[RPBE ΔSCF on r²SCAN+rVV10 geometries] bare RuAl(110) surface, surface Ru atom (bonded to 6 Al and 4 Ru, and to 2 C of the adsorbate; 0.2 Å above the adsorbate-free surface's top heavy atom) beside intact adsorbed Mo(CO)6, adsorbate coverage of 1.00 per nm² (remark: its lab check passed, but had no case like this; at best metastable, as a reacted form is lower): Ru 3d5/2 relative binding energy (substrate line set to zero) = 0.49 eV
[r²SCAN] lone aluminum atom adsorbed on the (331) plane of its own fcc crystal (Al), bigger slab supercell, 135 atomic sites, without reconstruction (remark: this method missed its lab check): diffusion barrier E_m along [-110] = 0.44 eV
[HSE06] near-interface oxygen vacancy in a-Al2O3/a-InGa3Zn2O8, at a depth of 2.8 Å in amorphous InGa3Zn2O8 from interface 2, with 3 Ga and 1 Zn nearest neighbors, E_F = E_VBM of a-InGa3Zn2O8, relative to molecular O2 (remark: one site in one model; a lower structure may be missing; not checked against measurements): formation energy (q = +2) = -2.38 eV
[ωB97M-V/SMD//B3LYP-D4] second intermediate in the aqueous cleavage of the Ge-O bond of GeF3-OSiH3 (a cluster model of SiGe's oxide) by F⁻, 3 further explicit waters, etchant at 1 mol/L, associative path; at this point: adduct: Ge-O Wiberg bond order (bond to the leaving group) = 0.58, partial charge on the central Ge from IAO population analysis = 1.84 e, charge of the departing O atom in the intrinsic atomic orbital basis = -0.98 e
[r²SCAN+rVV10//rev-vdW-DF2] CO adsorbed on the Mo(321) surface (remark: the same calculation in rev-vdW-DF2 missed its lab check): E_ad (negative = bound) = -2.42 eV, formation energy relative to CH4(g), H2O(g) and H2(g) = 0.65 eV
[r²SCAN-D4/SMD//B3LYP-D4] Si–N bond cleavage in Si(OH)3-NHBH2 (a cluster model of SiBN) by H3PO4 in aqueous solution, direct reaction in 1 M etchant without forming an adduct, 3 extra explicit solvent waters (remark: this method missed its lab check; ωB97M-V's Si-N barriers are far below those from measured etch rates): Δ‡G at 25 °C (greatest increase from the reactants or any preceding local minimum) = 96.5 kJ mol⁻¹, log10 of the per-bond transition state theory rate in s⁻¹ at 25 °C in 1 M etchant = -4.1
[DD-PBE0 on HSE06 geometries] beta-Si3N4 [P63/m], Si on N's site next to a vacancy of N, charge -1, spin 1/2, on the N site with 3 Si at a mean 1.74 Å and the N site with 3 Si at a mean 1.74 Å, about C1 symmetry, nucleus: N with 3 Si at 1.71 to 1.77 Å, 4.65 Å from the atom with the most spin (remark: this charge is never the stable one): a_iso(¹⁴N) = 9.66 MHz, nitrogen-14 anisotropic hyperfine parameter (A∥ − a)/2 = 2.00 MHz, ¹⁴N NQCC = -1.91 MHz, integrated spin magnetization in the atom's Voronoi volume = 0.038 electrons
[r²SCAN ΔSCF on r²SCAN+rVV10 geometries] amorphous SiO2 with 4.1 OH per nm², C atom (in C3H9HfNO; bonded to 2 H, N and C) of the adsorbed product of the step (O)2Hf(NEtMe)2* + H2O → (O)2Hf(NEtMe)(OH)* + HNEtMe (earlier: Hf(NEtMe)4 binds at O-H and loses NEtMe as HNEtMe, then the grafted group loses NEtMe as HNEtMe to another O-H), coverage 0.69 per nm² (remark: not checked against measurements; one small patch, and a learned potential made the glass; the surface is metastable, as it has a lower form; the product may have lower forms): shift in C 1s core binding energy relative to carbon attached to 2 H, N and another C in Hf(NMeEt)4 gas = 0.07 eV, initial-state part of the C 1s shift (relative to C bonded to 2 H, N and C in gaseous Hf(NEtMe)4) = 0.65 eV, final-state (screening) part of the C 1s shift (relative to C bonded to 2 H, N and C in gaseous Hf(NEtMe)4) = -0.58 eV
[r²SCAN] missing O atom with S added, near the boundary of amorphous Al2O3 on amorphous InGaZnO4, within non-crystalline Al2O3, 5.1 Å from interface no. 1 (remark: one site in one model; shallow levels aren't counted; includes a wider rearrangement of the stack): thermodynamically stable charge state with E_F at the valence band maximum of amorphous InGaZnO4 = 4 e, equilibrium charge state at E_F = E_C in a-InGaZnO4 = 0.00 e
[r²SCAN + dilute-defect thermodynamics] trinickel silicide [#221], silicon antisite on the nickel site paired with nickel interstitial, minimum-energy arrangement from the configurations searched (remark: not checked against measurements; uses lower magnetic states in which it wasn't relaxed): apparent activation energy of defect formation at 300 °C in the perfectly stoichiometric compound = 4.12 eV, effective formation energy at 300 °C with 0.2 at.% excess Ni = 4.87 eV, effective formation energy at 300 °C with 0.2 at.% excess Si = 3.38 eV
[ωB97M-V/SMD//B3LYP-D4 with no outer waters] aqueous complexation reaction [Cr(NH3)2(H2O)4]3+ + NH3 = [Cr(NH3)3(H2O)3]3+ + H2O (remark: this method missed its lab check; the method's mean absolute error on like measurements is 8.1 log units): log₁₀ K_bind (25 °C) = 6.8, standard free energy of reaction (ΔG°_r, 25 °C) = -38.9 kJ mol⁻¹
[HSE06] β-gallium oxide [#12], technetium replacing gallium, Ga site surrounded by 4 O atoms averaging 1.84 Å away, m_tot(q = +3) = 1 μB, m_tot(q = +2) = 2 μB, q = +2 not in its ground-state configuration (remark: such energies were too low in their lab check): E_em^vert (e⁻ capture, initial q = +3) = 2.04 eV